Q: What does HSE06 give for a carbon interstitial defect in zinc-blende gallium arsenide (charge +1, spin 1/2, about C2v symmetry, nucleus: As with 1 C at 1.92 Å and 3 Ga at 2.46 to 2.61 Å, 1.92 Å from the atom with the most spin, mean of 2 alike)?
A: The quadrupole coupling eQVzz/h of ⁷⁵As is 89.4 MHz, the field-gradient asymmetry η is 0.45, the net spin on the atom (in its Voronoi cell) is 0.007 electrons, the net s spin on the atom (in its PAW sphere) is -0.002 electrons, the net p spin on the atom (in its PAW sphere) is -0.015 electrons and the net d spin on the atom (in its PAW sphere) is 0.010 electrons.